bilayer of a-ZrO2 on top of a-SiO2, Zr atom (bonded to 7 O at 2.00 to 2.57 Å; 4.2 Å from the defect's centre; 2.9 Å into the amorphous ZrO2 from the interface) at interstitial H (charge -1; 3.1 Å into the amorphous ZrO2 from the interface) in a stack by HSE (remark: one small model of the interface) → zirconium partial atomic charge (IAO scheme, ground state) 1.54 e
amorphous ZrO2 on amorphous Al2O3, Zr atom (bonded to 6 O at 1.94 to 2.37 Å; 2.1 Å from the defect's centre; 0.4 Å into the amorphous ZrO2 from the interface) at an O vacancy (charge +2; 0.5 Å into the amorphous Al2O3 from the interface) in a stack by HSE (remark: one small model of the interface; includes a wider rearrangement of the stack) → zirconium partial atomic charge (IAO scheme, ground state) 1.65 e
orthorhombic Hf0.5Zr0.5O2(100) on amorphous SiO2, Zr atom (bonded to 6 O at 2.07 to 2.59 Å; 2.0 Å from the defect's centre; 6.1 Å into the orthorhombic Hf0.5Zr0.5O2 from the interface) at an O vacancy (charge -2; 4.5 Å into the orthorhombic Hf0.5Zr0.5O2 from the interface) in a stack by HSE (remark: one small model of the interface; the alloy is an ordered stand-in) → zirconium partial atomic charge (IAO scheme, ground state) 1.13 e